DFT results

KNa2PO4 (space group Pmn21) by r2SCAN => hydrostatic piezoelectric coefficient d_h 3.1 pC/N, lowest eigenvalue of the piezoelectric strain tensor d_3jk (field along polar axis 3) -7.8 pC/N, largest shear piezoelectric strain constant 55.7 pC/N, largest squared coupling factor of the thickness-shear mode 23.5 %
BaZnSiS4 (space group Ama2) by r2SCAN+rVV10 => hydrostatic piezoelectric coefficient d_h 2.8 pC/N, lowest eigenvalue of the piezoelectric strain tensor d_3jk (field along polar axis 3) -0.8 pC/N, largest shear piezoelectric strain constant 3.8 pC/N, largest squared coupling factor of the thickness-shear mode 0.5 %
CaGeN2 (space group Pna21) by r2SCAN => hydrostatic piezoelectric coefficient d_h 9.9 pC/N, lowest eigenvalue of the piezoelectric strain tensor d_3jk (field along polar axis 3) -13.9 pC/N, largest shear piezoelectric strain constant 27.5 pC/N, largest squared coupling factor of the thickness-shear mode 12.2 %, piezoelectric sensing figure of merit of a clamped film 13.4 GV/m
Zn2ZrTiN4 (space group Pmc21) by r2SCAN => hydrostatic piezoelectric coefficient d_h 4.3 pC/N, lowest eigenvalue of the piezoelectric strain tensor d_3jk (field along polar axis 3) -8.2 pC/N, largest shear piezoelectric strain constant 21.3 pC/N, largest squared coupling factor of the thickness-shear mode 11.3 %
BaMgZnS3 (space group Pmn21) by r2SCAN => hydrostatic piezoelectric coefficient d_h 1.6 pC/N, lowest eigenvalue of the piezoelectric strain tensor d_3jk (field along polar axis 3) -14.5 pC/N, largest shear piezoelectric strain constant 28.9 pC/N, largest squared coupling factor of the thickness-shear mode 14.8 %, piezoelectric sensing figure of merit of a clamped film 9.8 GV/m
LiMgGeSi2N5 (space group P21) by r2SCAN => hydrostatic piezoelectric coefficient d_h 1.2 pC/N, lowest eigenvalue of the piezoelectric strain tensor d_3jk (field along polar axis 3) -2.0 pC/N, largest shear piezoelectric strain constant 5.8 pC/N, largest squared coupling factor of the thickness-shear mode 4.6 %
MgZn2BeO4 (space group I-42m) by r2SCAN => hydrostatic piezoelectric coefficient d_h 0.0 pC/N, largest shear piezoelectric strain constant 10.5 pC/N, largest squared coupling factor of the thickness-shear mode 8.6 %
Y2Bi2O7 (space group P21) by r2SCAN => hydrostatic piezoelectric coefficient d_h 11.4 pC/N, lowest eigenvalue of the piezoelectric strain tensor d_3jk (field along polar axis 3) -4.9 pC/N, largest shear piezoelectric strain constant 15.8 pC/N, largest squared coupling factor of the thickness-shear mode 5.6 %
δ-aluminum oxyhydroxide (space group Pmn21) by r2SCAN => hydrostatic piezoelectric coefficient d_h 7.0 pC/N, lowest eigenvalue of the piezoelectric strain tensor d_3jk (field along polar axis 3) -2.1 pC/N, largest shear piezoelectric strain constant 6.6 pC/N, largest squared coupling factor of the thickness-shear mode 7.4 %
sodium niobate (space group Pmc21) by r2SCAN => hydrostatic piezoelectric coefficient d_h 33.3 pC/N, lowest eigenvalue of the piezoelectric strain tensor d_3jk (field along polar axis 3) -8.1 pC/N, largest shear piezoelectric strain constant 155.0 pC/N, largest squared coupling factor of the thickness-shear mode 64.4 %
boron nitride (space group P-6m2) by r2SCAN => hydrostatic piezoelectric coefficient d_h 0.0 pC/N, largest shear piezoelectric strain constant 1.0 pC/N, largest squared coupling factor of the thickness-shear mode 0.7 %
wurtzite magnesium sulfide (space group P63mc) by r2SCAN => hydrostatic piezoelectric coefficient d_h 1.3 pC/N, lowest eigenvalue of the piezoelectric strain tensor d_3jk (field along polar axis 3) -5.7 pC/N, largest shear piezoelectric strain constant 16.2 pC/N, largest squared coupling factor of the thickness-shear mode 9.5 %
Ba2NbSbO6 (space group R3) by r2SCAN => hydrostatic piezoelectric coefficient d_h 54.7 pC/N, lowest eigenvalue of the piezoelectric strain tensor d_3jk (field along polar axis 3) -4.7 pC/N, largest shear piezoelectric strain constant 65.6 pC/N, largest squared coupling factor of the thickness-shear mode 24.0 %
LiZnBS3 (space group Cc) by r2SCAN => hydrostatic piezoelectric coefficient d_h 11.3 pC/N, largest shear piezoelectric strain constant 11.7 pC/N, largest squared coupling factor of the thickness-shear mode 4.1 %, piezoelectric sensing figure of merit of a clamped film 1.7 GV/m
ScAl2N3 (space group Pmn21) by r2SCAN => hydrostatic piezoelectric coefficient d_h 6.7 pC/N, lowest eigenvalue of the piezoelectric strain tensor d_3jk (field along polar axis 3) -6.7 pC/N, largest shear piezoelectric strain constant 19.9 pC/N, largest squared coupling factor of the thickness-shear mode 19.3 %